DFT (PBE) gives Mg6Ni16As7 (space group Fm-3m, No. 225) a magnetic moment of 0.00 μB per atom.

RPBE+D3 predicts that Ga4As3P (space group P-43m, No. 215) has a V/N of 23.0 Å^3/atom.

DFT (PBE) predicts that TiSiC2 (space group P3m1, No. 156) has a Debye temperature (elastic) of 686.1 K.

DFT (LDA) predicts that Sn3Si5 (space group P-43m) has a V/N of 24.1 Å^3/atom.

DFT (PBEsol) predicts that Hg3SSeTe (space group P3m1, No. 156) has a calculated density of 7.905 g/cc, an average nearest-neighbor distance of 2.643 Å, an a of 4.360 Å, a lattice constant c of 21.44 Å and a mean bond length between the Hg site and its 4 nearest neighbours of 2.678 Å.

DFT (PBEsol) predicts that Co2PtAl (space group Pmmm, No. 47) (biaxially strained by +1.6% in the (100) plane, cell otherwise fixed) has a magnetic moment of 0.64 μB per atom.

PW91 predicts that B7P3Sb4 (space group R3m) has a formation energy per atom of 0.16 eV/atom.

DFT (PBE) gives BaSrTi2O6 (BST50) (space group R3m, No. 160) a computed band gap of 2.41 eV. Experimentally, Ba0.5Sr0.5TiO3 (alloy, Pm-3m) has an optical gap of 3.96 eV (film).